DFT results

| Compound | Space group | Case | Theory | Result |
|---|---|---|---|---|
| Y3RhPd2InSn2 | Amm2, orthorhombic | - | DFT (r2SCAN) | mean density of states in a window of roughly ±0.2 eV centred on EF 0.477 states/eV per atom |
| BaCuBSe3(100) surface | C2/m, monoclinic | slab thickness = 5.1 Å | hybrid DFT (HSE06) | conduction band minimum below the vacuum level 2.7 eV |
| ordered Hf0.8Zr0.2C(110) surface | I4/mmm, tetragonal | slab thickness = 4.6 Å | hybrid DFT (HSE06) | calculated band gap 0.0 eV |
| TbNi2B2C | I4/mmm, tetragonal | - | HSE12 | calculated band gap 0.0 eV |